Simulation summary

Task: estimate the HSE result for Ga(SO<sub>4</sub>)(OH) (C2/c, No. 15).
Answer: theoretical energy band gap 6.25 eV

Q: What does r²SCAN give for YAu<sub>2</sub>Al<sub>3</sub> (C2/m, No. 12)?
A: The theoretical energy band gap is 0.00 eV.

Q: What does HSE give for Sc4Mo2Ge3C3 (C2/c)?
A: The theoretical energy band gap is 0.00 eV.

Task: estimate the HSE result for Ba<sub>2</sub>Cu(AsO<sub>4</sub>)<sub>2</sub> (C2/m, No. 12).
Answer: theoretical energy band gap 4.19 eV

Q: What does r²SCAN give for bismuth metasilicate (Bi<sub>2</sub>SiO<sub>5</sub>) (Pnma, No. 62)?
A: The theoretical energy band gap is 2.97 eV.

Q: What does HSE give for Na<sub>3</sub>Er<sub>2</sub>TmTe<sub>6</sub> (C2/m, No. 12) (remark: 4f levels left out)?
A: The theoretical energy band gap is 1.82 eV.

Q: What does HSE give for C<sub>12</sub>H<sub>20</sub>Ge<sub>2</sub>O<sub>2</sub> (P2<sub>1</sub>/c, No. 14)?
A: The theoretical energy band gap is 2.64 eV.

Task: estimate the HSE result for LiMn3S4F2 (P-3m1).
Answer: theoretical energy band gap 0.00 eV